Calculated properties

Heusler Co2FeGe (space group Fm-3m, #225)
functional: CHGNet 0.3.0 (machine-learned potential)
volume: 11.7 Å³ per atom

CoPdNi2Si8 (space group Cm, #8), P = 1.5 GPa
functional: r2SCAN
density of states within about 0.4 eV of the Fermi level: 0.182 states/eV per atom

MnCd3O4 (space group Pm-3m, #221)
functional: PBE
remark: not the ground state
formation energy: -1.05 eV per atom

ordered Ga0.5Al0.5Sb (space group Pmn21, #31)
functional: PBE
remark: without LO-TO splitting
highest zone-center phonon frequency: 313 cm⁻¹